anatase TiO$_{2}$(001) bearing 4.7 terminal OH groups per nm², after uptake of 3.1 HF per nm², 1.28 nm² cell | r2SCAN+rVV10 (remark: from a provisional projection) | ICOHP(F-Ti), mean for added F bonded to 1 Ti -5.45 eV | average F–Ti ICOBI of added F atoms coordinated to 1 Ti 0.76